Calculated properties

compound & symmetry & system & functional & remark & result \\
\hline
ZnO & P42/mnm & (100) surface, 5.5 Å film & PBEsol & - & surface energy 0.6 J/m^2 \\
Ge$_{4}$S$_{2}$SeTe & No. 8 & - & PBEsol & without LO-TO splitting & highest Γ-point phonon frequency 236 cm^-1 \\
Bi2Sb2Se3Te3 & R3m & As substituting for Te (site 2 of 3), 1 in 12 & BLYP+D3 & - & theoretical energy of the lowest unoccupied state relative to the highest occupied state 0.000 eV \\
Mo$_{3}$SeS$_{5}$ & - & two-dimensional (2D) nanosheet & PBEsol & doubtful & electron affinity χ 3.9 eV \\
CdZn3SeSTe2 & Cm, #8 & - & PBE & - & m$_{e}$* 0.08 m0 \\
W2SSeTe2 & P3m1 & - & rev-vdW-DF2 & - & theoretical largest gap near E$_{F}$ 0.630 eV; theoretical energy of the lowest unoccupied state relative to the highest occupied state 0.630 eV \\
TiMoC$_{2}$ (11$\bar{2}$0) surface & No. 166 & 4.5 Å slab & r2SCAN & - & mean distance to the closest neighbouring atom 2.094 angstrom; slab thickness d between the centres of the outermost atoms 3.111 angstrom; shortest interatomic distance 2.042 angstrom \\
NiO$_{8}$ICl & No. 146 & - & LDA & doubtful & m$_{e}$* 4.92 m0 \\